compound & symmetry & system & theory & theoretical band-gap energy [eV] & experimental value \\
\hline
NiRbP$_3$O$_9$ & No. 146 & - & optB86b-vdW+U & 4.46 & - \\
CdMgTe$_2$ & No. 115 & -1.6% uniaxial strain along [001] & PBE+D3 & 1.38 & - \\
ZnCdF$_4$ & No. 65 & -2% uniaxial strain along [100] & HSE06@PBE & 5.29 & - \\
Al$_3$NP$_2$ & No. 156 & - & B3PW91 & 1.31 & - \\
TaTiN$_2$ & No. 156 & - & rSCAN & 0.00 & - \\
ZnMgCd$_3$SeTe$_4$ & No. 21 & - & HSE06@PBE & 1.66 & - \\
Al$_2$ScInN$_4$ & No. 156 & +2% biaxial strain in the (10-10) plane, other dimensions held & rVV10 & 1.31 & - \\
BaMgTe4 & P21/c & - & LAK & 1.53 & - \\
TiSe$_2$ & - & 2D form, +1% biaxial strain in its plane & revPBE & 0.00 & - \\
ZnMgO$_2$ & No. 123 & -2.25% biaxial strain in the (100) plane & HSE06@PBE & 3.36 & Mg0.5Zn0.5O (alloy): band gap = 4.5 eV (film) \\
Re$_2$W & No. 69 & - & DFT-LDA & 0.00 & - \\
SnZnO2 & P4mm & - & DFT-LDA & 0.70 & - \\